Calculated properties

Calculations on MgSO (Imm2) with r2SCAN meta-GGA yield an E_f of -1.36 eV/atom.